Simulation summary

Q: What does DFT-r2SCAN give for ZrPd₂NiSi₄ [Pm] ((100)-plane biaxial strain: +2.25%)?
A: The average volume per atom is 15.1 Å³ per atom.

Task: estimate the MACE-MPA-0 (machine-learned potential) result for La₃Zn₂Sn₂ [Immm].
Answer: average volume per atom 28.8 Å³ per atom